DFT results

formula; space group; case; method; remark; result
trigonal Sc2Ge2Te5; P-3m1, trigonal; neutral vacancy on the Sc sublattice, supercell size: 36 atoms; rev-vdW-DF2; doubtful: the moment doesn't fit the electron count, so bands are partly filled on this k-mesh; "net spin magnetization integrated over the cell 0.778 μ_B; maximum atom-resolved spin moment 0.087 μ_B"
monoclinic ZrHf2N4; Pm, monoclinic; neutral F in an interstitial position, supercell size: 28 atoms; PBEsol; -; "net spin magnetization integrated over the cell 1 μ_B; maximum atom-resolved spin moment 0.420 μ_B"
hexagonal InGaSe2; P-6m2, hexagonal; substitutional Zn impurity at the In site, 1-in-8 replacement; PBE+D3(BJ); doubtful: the moment doesn't fit the electron count, so bands are partly filled on this k-mesh; "net spin magnetization integrated over the cell 0.543 μ_B; maximum atom-resolved spin moment 0.021 μ_B"
trigonal Mg2Cd4S5Se; P3m1, trigonal; substitutional Ag impurity at the Mg site (next to 1 S and 3 Se), 1-in-6 replacement; PBE; doubtful: the moment doesn't fit the electron count, so bands are partly filled on this k-mesh; "net spin magnetization integrated over the cell 0.556 μ_B; maximum atom-resolved spin moment 0.092 μ_B"
rhombohedral MgO2; R-3m, rhombohedral; substitutional Sc impurity at the Mg site, 1-in-8 replacement; PBEsol; doubtful; "net spin magnetization integrated over the cell 0.250 μ_B; maximum atom-resolved spin moment 0.029 μ_B"
orthorhombic WMo3S8; Pmm2, orthorhombic; neutral vacancy on the Mo sublattice (site 1 of 3), supercell size: 24 atoms; r2SCAN+D3(BJ)-ATM; doubtful: the moment doesn't fit the electron count, so bands are partly filled on this k-mesh; "net spin magnetization integrated over the cell 2.674 μ_B; maximum atom-resolved spin moment 0.216 μ_B"
monoclinic YScN2; C2/m, monoclinic; substitutional C impurity at the N site (next to 2 Sc and 4 Y), x_C = 6.25%; PBEsol; doubtful; "net spin magnetization integrated over the cell 0.422 μ_B; maximum atom-resolved spin moment 0.117 μ_B"
cubic Al3GaN4; Pm-3m, cubic; substitutional O impurity at the N site (next to 6 Al), 1-in-16 replacement; r2SCAN+D3(BJ); doubtful; "net spin magnetization integrated over the cell 0.327 μ_B; maximum atom-resolved spin moment 0.045 μ_B"
orthorhombic LiTaO3; Cmcm, orthorhombic; substitutional F impurity at the O site (next to 2 Li and 1 Ta), x_F = 8.33%; PBE; doubtful; net spin magnetization integrated over the cell 0.995 μ_B
monoclinic CrPS4; C2/m, monoclinic; neutral vacancy on the Cr sublattice, supercell size: 36 atoms; LDA+U; -; "net spin magnetization integrated over the cell 12.01 μ_B; maximum atom-resolved spin moment 3.150 μ_B"
trigonal Mg4GeSiO8; P3m1, trigonal; neutral vacancy on the Mg sublattice (site 1 of 2), supercell size: 28 atoms; WC; -; "net spin magnetization integrated over the cell 2 μ_B; maximum atom-resolved spin moment 0.356 μ_B"
monoclinic HfTi2GeO8; P2/m, monoclinic; neutral vacancy on the O sublattice (next to 1 Hf and 2 Ti), supercell size: 24 atoms; PBE; -; "net spin magnetization integrated over the cell 0.001 μ_B; maximum atom-resolved spin moment 0.368 μ_B"
trigonal Ga4SeS3; P3m1, trigonal; substitutional Cl impurity at the S site (site 2 of 3), 1-in-12 replacement; PBE+D3(BJ); doubtful: the moment doesn't fit the electron count, so bands are partly filled on this k-mesh; "net spin magnetization integrated over the cell 0.669 μ_B; maximum atom-resolved spin moment 0.038 μ_B"
Cd4S3Se; Pmm2; neutral Cd vacancy (next to 4 S), 32-atom cell; AM05; doubtful; "net spin magnetization integrated over the cell 0.335 μ_B; maximum atom-resolved spin moment 0.040 μ_B"
orthorhombic W3MoSe8; Pmm2, orthorhombic; substitutional Bi impurity at the Se site (site 3 of 4), 1-in-16 replacement; PBE+D3(BJ); doubtful: the moment doesn't fit the electron count, so bands are partly filled on this k-mesh; "net spin magnetization integrated over the cell 0.672 μ_B; maximum atom-resolved spin moment 0.091 μ_B"
rhombohedral NaLiNb2O6; R3, rhombohedral; substitutional N impurity at the O site (site 1 of 2), 1-in-24 replacement; PBEsol; -; "net spin magnetization integrated over the cell 1 μ_B; maximum atom-resolved spin moment 0.557 μ_B"